First-principles data

chalcopyrite-type CuPN2, (213)-oriented surface
functional: r²SCAN+rVV10
remark: may be polar
surface energy: 1.88 J/m2